DFT results

We ran r²SCAN on Ba3Al2HfO8 (space group P-3m1, No. 164) and found that its electron effective mass is 0.79 m_0.
We ran r²SCAN on Cu3GeSeS3 (space group Cm, No. 8) and found that its single-crystal elastic constant C44 is 45.0 GPa, its single-crystal elastic constant C55 is 45.4 GPa, its single-crystal elastic constant C66 is 18.5 GPa, its single-crystal elastic constant C15 is -0.5 GPa, its single-crystal elastic constant C25 is 0.0 GPa and its single-crystal elastic constant C35 is -0.8 GPa.
We ran r²SCAN on CeNi4Al (space group Cmmm, No. 65) and found that its CIE 1976 lightness is 82, its a* value is 0.00, its yellowness (b*) is 3 and its C*ab is 3.
We ran HSE on Cu10Mn2Fe3Sn5S20 (space group I222, No. 23) and found that its computed band-gap energy (incl. SOC) is 1.49 eV.